GGA-PBEsol predicts that Cu2SiS3 [Cmc21] has an E_form of -0.49 eV per atom.

r²SCAN gives the neutral Liᵢ defect in YSc₅InN₇ [#8] (relative to the pure elements, supercell of 28 atoms) a formation enthalpy of 2.45 eV.